DFT results

orthorhombic Y2MnRh4B4 (Fmmm) / r2SCAN / net magnetic moment μ 0.00 μB/atom
hexagonal LaAl3Te6 (P6422) / r²SCAN+rVV10 / net magnetic moment μ 0.00 μB/atom
rhombohedral AgInS2 (R-3m) / r2SCAN / net magnetic moment μ 0.00 μB/atom
orthorhombic LiHgPb2 (Pmmm) / r2SCAN / net magnetic moment μ 0.00 μB/atom
monoclinic ZrRu2O7 (P21/c) / r²SCAN+rVV10 / net magnetic moment μ 0.00 μB/atom
orthorhombic Ba2CuTiN3 (Pmma) / r2SCAN / net magnetic moment μ 0.00 μB/atom
monoclinic KLiV4O8 (C2/m) / r²SCAN+U / net magnetic moment μ 0.43 μB/atom
Na3Mn2P3 (Cmcm) / r2SCAN / net magnetic moment μ 0.00 μB/atom
rhombohedral ZnFeInO4 (R3m) / r²SCAN+U / net magnetic moment μ 0.00 μB/atom
Hf4TaBC4 (I4/m) / r2SCAN / net magnetic moment μ 0.00 μB/atom
Ti4Ru3Cu3 (P21/m) / r2SCAN (remark: the magnetic order is undecided) / net magnetic moment μ 0.01 μB/atom
cubic Fe11Co2Pd3 (Pm-3m) / r2SCAN / net magnetic moment μ 2.34 μB/atom